Calculated properties

Crystal	Symmetry	System	Theory	Remark	Result
hydroxylated α-Al2O3(0001) surface with 15.3 bridging OH groups per nm²	-	gain peak (mostly the O-H stretch of weakly hydrogen-bonded OH bonded to two Al) in the infrared difference spectrum (after less before, reacting groups only, field normal to the surface, 20 cm-1 line width) of the step O-SiMe3* + TiCl4 → O-TiCl3* + SiMe3Cl (earlier: SiMe3(NMe2) binds at O-H and loses NMe2 as HNMe2), 1.4 nm² surface cell	r2SCAN+rVV10	such values missed their lab check in r2SCAN+rVV10; the product may have lower forms	vibrational frequency in the harmonic approximation 3684 cm⁻¹
single aluminum adatom on the fluorine-terminated (111) surface of silicon (one fluorine atom per top-layer atom)	-	-	transition-state theory on r2SCAN+rVV10	this method missed its lab check on barriers; may depend on the cell and k-mesh; an idealized termination; only a scale, as the barrier is under 3 kT	surface-diffusion hop rate per path, lowest-barrier direction, 25 °C 5.6e+11 s⁻¹; surface-diffusion hop rate per path, lowest-barrier direction, 100 °C 7.1e+11 s⁻¹; surface-diffusion hop rate per path, lowest-barrier direction, 250 °C 9.5e+11 s⁻¹; surface-diffusion hop rate per path, lowest-barrier direction, 400 °C 1.1e+12 s⁻¹
gaseous Co(CO)(NO)(NMe3)	-	name: carbonyl(nitrosyl)(trimethylamine)cobalt	binary-encounter-Bethe (BEB) theory on G0W0 levels//ωB97X-D3(BJ)	not checked against measurements; spin-contaminated	peak electron-impact total ionization cross section (TICS) 22.1 Å²; electron ionization (EI) cross-section peak energy 88 eV
Ge	Fd-3m, cubic	ordered alloy with C on 1 of 16 Ge sites, cell formula Ge15C, SG F-43m, charge 0, tensile axis [111], other σ_ij = 0	r²SCAN	-	lateral strain in the [1-10] direction at 15% elongation -1.5 %; lateral strain in the [1-10] direction at 17.5% elongation -1.6 %; lateral strain in the [1-10] direction at 20% elongation -1.6 %
(-111)-oriented monoclinic HfO2 with a hydroxylated surface holding 2.3 terminal OH, 2.3 bridged OH and 2.3 H2O per square nanometre	-	F atom (bonded to Mo, and to Hf of the surface; accepting an H bond from O; F-Mo 2.12 Å, F-surface Hf 2.16 Å; one of 2 alike) of intact adsorbed MoF6, at a coverage of 0.76/nm²	r2SCAN+rVV10	a bond of the surface opens	hydrogen-bond distance to the H of the donor O–H group 2.13 angstrom; height h above the top non-H atom of the adsorbate-free slab -0.1 angstrom
reactant complex of the gas-phase silylation Ru(Me-amd)2(CO)2 + SiH2Cl2 → Ru(Me-amd)(SiHCl2)(CO)2 + HMe-amd	-	singlet; HMe-amd: N,N'-dimethylacetamidine, Me-amd: N,N'-dimethylacetamidinate	ωB97M-V//ωB97X-D3(BJ)	not checked against measurements	H − H(separated reactants) at 298 K -24.8 kJ mol⁻¹
non-defective Sn–Al bond near the interface of amorphous Al2O3 on the SnO(001) surface	-	distance into SnO from interface 1: 0.7 Å, first coordination shell of 1 Al and 4 O	HSE06+D3(BJ)	one site in one model	net spin moment, q = 0 0.00 μ_B; shortest distance across the site, Sn-Al (charge state 0) 2.66 Å
SiO2(101) (α-cristobalite, single SiOH: 4.9 nm⁻²)	-	N atom (in ClH3NSi; bonded to 2 H and Si; accepting an H bond from O, donating an H bond to O) of the adsorbed product of the step O-SiHCl2* + NH3 → O-SiHCl(NH2)* + HCl (earlier: SiHCl3 binds at O-H and loses Cl as HCl), at a coverage of 0.61/nm²	HSE06 ΔSCF on r2SCAN+rVV10 geometries	not checked against measurements; the product may have lower forms	N 1s core-level shift with respect to N bound to 3 H atoms in gaseous NH3 -0.52 eV
C-type Sc2O3	-	N atom occupying an O lattice site (N_O), M_tot = 1 μ_B at q = +2, M_tot = 0 μ_B at q = +1	HISS + one-dimensional multiphonon theory with HSE06 coupling	such values missed their lab check badly, and real capture can be far faster	hole-capture cross section of the +1 charge state at 300 K, direct multiphonon process 1.8e-20 cm²
isolated Ni adatom on a freestanding 2H-phase MoS2 monolayer biaxially stretched by 2%	-	-	HSE	such sites, shapes and spins missed their lab check	total magnetic moment (spin only) in charge state +1 1 μ_B; shortest Ni–S interatomic distance at charge +1 2.25 angstrom; h_Ni above the outer atomic plane (q = +1) 1.22 angstrom; Bader charge of the Ni atom in charge state +1 0.64 e; total magnetic moment (spin only) in charge state 0 0.0 μ_B; shortest Ni–S interatomic distance at charge 0 2.12 angstrom
pristine (110) facet of AlAs	-	reaction GeH4(g) → GeH3* + H* (dissociative adsorption; GeH3 goes to the Al atom and H to the As atom) at two bonded surface atoms (bare Al and bare As), cell area 1.36 nm²	r2SCAN+rVV10	charges from the smooth valence density	q_Bader of the atoms that came from the gas, at the transition state -0.57 e; q_Bader of the atoms that came from the gas, with the products adsorbed -0.91 e
the reaction MoCp2* → Mo(Cp)* + (Cp)* on Si-terminated Mo5Si3(110)	-	-	harmonic transition-state theory on r2SCAN+rVV10//rev-vdW-DF2	the same calculation in rev-vdW-DF2 missed its lab check on barriers; the barrier may be far too high, as the path may not begin at the reactant's lowest pose; the saddle is mainly another motion than the bond's breaking	log10(k_f/s⁻¹) at 200 °C 2.1; log10(k_f/s⁻¹) at 300 °C 4.2; log10(k_f/s⁻¹) at 400 °C 5.6; log10 of the backward rate constant in site⁻¹ s⁻¹ at 300 °C and unit coverages -0.6
Hf	P63/mmc	dissolved Be	PBEsol on r2SCAN geometries	the same calculation in r2SCAN missed its lab check	equilibrium activation energy for diffusion by the interstitial mechanism, relative to its most stable site 1.82 eV
the reaction WH2Cp2(g) + 13 O2(g) → W(s) + 10 CO2(g) + 6 H2O(g)	-	-	r2SCAN+rVV10//rev-vdW-DF2	this method missed its lab check, putting depositions too far uphill	reaction energy without zero-point or thermal corrections -54.95 eV; reaction free energy at 200 °C with each gas at 1 bar -55.59 eV; reaction free energy at 300 °C with each gas at 1 bar -55.83 eV; reaction free energy at 400 °C with each gas at 1 bar -56.08 eV
beta-Ga2O3	-	Bi atom occupying a Ga lattice site (Bi_Ga), charge +1, spin 1/2, on the Ga site with 6 O at a mean 2.00 Å, about Cs symmetry, nucleus: O with 3 Ga at 1.89 to 2.13 Å and 1 Bi at 2.20 Å, 2.2 Å from the atom with the most spin	PBEsol on HSE06 geometries	-	¹⁷O Fermi contact term -38.4 MHz; electron–nuclear dipolar coupling constant T for ¹⁷O (A∥ = A_iso + 2T) -15.5 MHz; ∫(ρ↑ − ρ↓) dV over the atom's Voronoi cell 0.097 electrons
substitutional Ti at the W site in a freestanding 2H-WSe2 monolayer under a compressive biaxial strain of 2%	-	-	HSE	a lower bound, as the guest's own compounds aren't counted; not checked against measurements	zero-charge defect formation energy, tungsten-rich growth conditions, bulk hcp Ti as reference phase -0.46 eV; zero-charge defect formation energy, selenium-rich growth conditions, bulk hcp Ti as reference phase -2.36 eV
pyridine adsorbed on fluorinated hexagonal La2O3(0001), with 15.0 F per nm²	-	associative (non-dissociative) adsorption at 0.83 nm⁻²	r2SCAN+rVV10	one of several forms of this termination; the surface is metastable, as it has a lower form	energy cost of deforming the surface to its adsorbed geometry 0.11 eV; E_def(adsorbate) 0.02 eV; adsorbate-surface interaction energy E_int at the adsorbed geometry -1.18 eV; nonlocal correlation contribution to the adsorption energy (dispersion) -0.23 eV
TiSi2O6 glass	-	one Xe atom, at one cell's bottleneck, in a ring of 2 Ti, 4 Si and 6 O atoms, centred 1.86 Å from the nearest atom of the undisturbed glass, closest contact Xe to O 2.79 Å	transition-state theory on r2SCAN+rVV10	not checked against measurements; a learned potential made the glass; uncertain by an order of magnitude or more; a real film may be far more permeable	cell-specific log10 permeability (mol/(m s Pa), dilute gas, T = 25 °C) -69.4; cell-specific log10 permeability (mol/(m s Pa), dilute gas, T = 200 °C) -49.2; cell-specific log10 permeability (mol/(m s Pa), dilute gas, T = 400 °C) -38.9; cell-specific log10 permeability (mol/(m s Pa), dilute gas, T = 900 °C) -28.6
amorphous In-Ga-Zn oxide (In:Ga:Zn = 1:2:1)	-	Ga atom (bonded to 4 O; 3.33 Å from the defect) at an O vacancy holding one H (charge +1; as H on metal; the missing O was bonded to 1 In and 2 Ga; nearest metals Ga at 1.8 Å, Ga at 2.2 Å, In at 3.3 Å, In at 3.4 Å and Ga at 3.5 Å)	LAK on r2SCAN geometries	such values missed their lab check; a learned potential made the glass	NQCC C_Q for Ga-71 20.4 MHz
CdS	P63mc	wurtzite structure, in tension along [0001], other stresses relaxed	r²SCAN	-	d(Cd–S) of the most stretched bond at tensile strain ε = 20% 3.056 angstrom
orthorhombic Si2N2O	Cmc2_1, orthorhombic	Al atom occupying a Si lattice site complexed with an Al atom occupying a Si lattice site (Al_Si–Al_Si), charge +1, spin 3/2, about C1 symmetry, nucleus: Al with 1 O at 1.68 Å and 3 N at 1.80 to 1.90 Å, part of the defect, 1.86 Å from the atom with the most spin	HSE	the isotropic part lacks core polarization	²⁷Al isotropic hyperfine coupling constant -15.1 MHz; ²⁷Al anisotropic hyperfine constant b (A∥ = a + 2b) 0.27 MHz
gaseous SnH2Me	-	name: dihydrido(methyl)tin	binary-encounter-Bethe (BEB) theory on G0W0 levels//ωB97X-D3(BJ)	not checked against measurements	Maxwellian electron-impact ionization rate coefficient at T_e = 2 eV 5e-16 m³/s; Maxwellian electron-impact ionization rate coefficient at T_e = 3 eV 3.2e-15 m³/s; Maxwellian electron-impact ionization rate coefficient at T_e = 5 eV 1.7e-14 m³/s; Maxwellian electron-impact ionization rate coefficient at T_e = 10 eV 7.5e-14 m³/s
the aqueous cleavage of the Al-As bond of Al(OH)2(H2O)-AsH2 (a cluster model of AlAs) by HCl	-	3 further explicit waters, etchant at 1 mol/L, its parts already together, an alternative to the lowest path found, a path on which the metal first binds the new group	ωB97M-V/C-PCM//B3LYP-D4	this method missed its lab check; the metal has fewer neighbors than in many solids, so may react far more easily than its film; the metal may hold too few waters; ωB97M-V's barriers on metals are below measured ones	overall free-energy barrier ΔG‡ (25 °C, largest climb from the reactants or any earlier minimum) 56.1 kJ mol⁻¹
wurtzite AlN	P63mc	Zr on Al's site, charge 0, spin 1/2, about Cs symmetry	HSE	-	total spin-up minus spin-down population of the Al atoms 0.17 electrons; total spin-up minus spin-down population of the N atoms 0.22 electrons; total spin-up minus spin-down population of the Zr atoms 0.61 electrons
amorphous In-Ga oxide (In:Ga = 1:5)	-	Ga atom (bonded to 4 O at 1.79 to 1.89 Å), defect-free, quenched sample 4	LAK on r2SCAN geometries	such values missed their lab check; a learned potential made the glass	NQCC C_Q for Ga-71 19.0 MHz
NbP	I41md	free-standing 0.66 nm thick (112) film, 6 atomic layers, unlike faces with the top one Nb-terminated, with 3.4 N atoms/nm² adsorbed in an ordered layer on the top face	r²SCAN	magnetic here, unlike the bulk, perhaps spuriously	N height above the topmost atom of the film 0.98 angstrom; shortest N–P adsorbate–substrate distance 1.72 angstrom; shortest N–Nb adsorbate–substrate distance 2.05 angstrom
cubic CdSe	F-43m, cubic	tensile loading in the [110] direction, uniaxial stress state	RPBE	-	true tensile stress σ at ε = 15% 4.55 GPa; true tensile stress σ at ε = 17.5% 4.92 GPa; true tensile stress σ at ε = 20% 5.20 GPa; true tensile stress σ at ε = 22.5% 5.39 GPa; true tensile stress σ at ε = 25% 5.51 GPa; true tensile stress σ at ε = 27.5% 5.58 GPa
amorphous Ga-Zn oxide (Ga:Zn = 1:5)	-	O atom (bonded to 4 Zn; 3.15 Å from the defect) at an O vacancy (charge +2; the missing O was bonded to 1 Ga and 2 Zn; nearest metals Zn at 2.2 Å, Zn at 2.3 Å, Ga at 2.7 Å, Ga at 3.1 Å and Zn at 3.3 Å)	HSE06 on r2SCAN geometries	such values missed their lab check; a learned potential made the glass; includes a lasting rearrangement of the glass	¹⁷O quadrupole coupling constant (C_Q) -2.14 MHz
Hf on Si's site near the interface of pseudomorphic Si0.75Ge0.25 on Si(001)	-	site with 4 bonded Si neighbours, 2.0 Å into Si from interface 1	HISS	one site in one model; shallow levels aren't counted	equilibrium defect charge state across the full band gap of Si0.75Ge0.25 0.00 e
InAl7N8	Cm	interstitial Au, an ordered alloy, with the pure elements as reservoirs	HSE	a lower state may be missing; not checked against measurements	formation energy with the Fermi level at midgap 6.21 eV; most stable charge state with the Fermi level at midgap 1 e; energy of formation for net charge +1 with the electron chemical potential at the VBM 3.94 eV; energy of formation for net charge -1 with the electron chemical potential at the VBM 12.13 eV
Co(0001) (clean surface)	-	N atom (bonded to 3 Co of the surface) of adsorbed atomic N, at a coverage of 1.19/nm²	r2SCAN ΔSCF on r2SCAN+rVV10 geometries	-	BE(N 1s) relative to the Fermi edge with single-line experimental calibration 396.21 eV
reaction SiHC(CH3)(NCH3)2* → Me-amd* + SiH* on Ni(111)	-	Me-amd: N,N'-dimethylacetamidinate	harmonic transition-state theory on optB88-vdW//rev-vdW-DF2	the same calculation in rev-vdW-DF2 missed its lab check on barriers	log10(k_f/s⁻¹) at 200 °C 12.7; log10(k_f/s⁻¹) at 300 °C 12.7; log10(k_f/s⁻¹) at 400 °C 12.7; log10 of the backward rate constant in site⁻¹ s⁻¹ at 300 °C and unit coverages -1.9